Simulation summary

| formula | symmetry | system | theory | remark | direction-averaged hole mass mh (harmonic mean) [m_e] |
|---|---|---|---|---|---|
| Ag2TiWS6 (silver titanium tungsten sulfide) | R3, #146 | - | rev-vdW-DF2 | - | 0.877 |
| MgZnTe2 | P-4m2 | - | DFT-PBE | - | 0.286 |
| Na2GeO3 | Cmc21, #36 | external pressure of 10 GPa | AM05 | - | 3.038 |
| Ba2CaTi3O9 (barium calcium titanium oxide) | Cmmm, #65 | - | DFT-r2SCAN | doubtful | 1.191 |